Simulation summary

| Formula | Space group | Functional | Remark | ΔH_mix relative to VCr2AlO6 (R3) and VMn2AlO6 (R3) [meV per atom] |
|---|---|---|---|---|
| AlCrMnO6V | #146 | GGA-PBE | doubtful: the cell and its end members may not have kept one structure | 0.577 |